| Compound | Symmetry | Case | Functional | Remark | Result |
|---|---|---|---|---|---|
| H₂PbAlO₂F₃ | P-1, no. 2 | N substitutional on O (3-fold site), 1 of 8 replaced | DFT-PBEsol | - | net spin magnetisation per cell 1 μB |
| tetragonal perovskite SnTiO3 | P4mm | Cu substituting for Sn, 1 in 8 | DFT-r2SCAN | - | net spin magnetisation per cell 1 μB; largest single-site spin moment (m_max) 0.632 μB |
| PdCs₂H₂ | I4/mmm, no. 139 | neutral H vacancy, calculated in a cell of 25 atoms | r2SCAN+D3(BJ)-ATM | - | net spin magnetisation per cell 1 μB; largest single-site spin moment (m_max) 0.049 μB |
| tetragonal double perovskite TaHoBa₂O₆ | - | F substitutional on O (6-fold site), 16.7% F substitution | OFR2 | doubtful | net spin magnetisation per cell 3.179 μB; largest single-site spin moment (m_max) 3.490 μB |
| PbRb₄Br₆ | R-3c, no. 167 | neutral Rb vacancy (6-fold site), calculated in a cell of 44 atoms | BEEF-vdW | - | net spin magnetisation per cell 1.001 μB; largest single-site spin moment (m_max) 0.069 μB |
| Pd7Ni | Fm-3m | Ag substituting for Ni, 1 in 4 | DFT-r2SCAN | doubtful | net spin magnetisation per cell 12.67 μB |
| TaLaO₄ | Cmc2₁, no. 36 | Co substitutional on Ta, 1 of 4 replaced | DFT-r2SCAN | - | net spin magnetisation per cell 2 μB; largest single-site spin moment (m_max) 1.385 μB |
| Hf3SnS4Se4 | P3m1 | Br substituting for S (site 2 of 4), 1 in 12 | HSE06+D3(BJ) | doubtful | net spin magnetisation per cell 0.500 μB; largest single-site spin moment (m_max) 0.111 μB |
| InSeO3F | P21/m | P substituting for O (2-fold site), 1 in 12 | DFT-r2SCAN | - | net spin magnetisation per cell 1 μB; largest single-site spin moment (m_max) 0.453 μB |
| FeBaN₃ | P-1, no. 2 | neutral N vacancy (site 1 of 3), calculated in a cell of 30 atoms | optB88-vdW | doubtful | net spin magnetisation per cell 1.005 μB; largest single-site spin moment (m_max) 1.192 μB |
| CdPb₆Te₇ | I4/mmm, no. 139 | neutral Pb vacancy (site 3 of 3), calculated in a cell of 28 atoms | mBEEF | doubtful: the moment doesn't fit the electron count, so bands are partly filled on this k-mesh | net spin magnetisation per cell 1.325 μB; largest single-site spin moment (m_max) 0.240 μB |
| RbHg2InTe4 | I222 | neutral Rb vacancy, 32-atom cell | DFT-r2SCAN | doubtful: the moment doesn't fit the electron count, so bands are partly filled on this k-mesh | net spin magnetisation per cell 0.747 μB; largest single-site spin moment (m_max) 0.049 μB |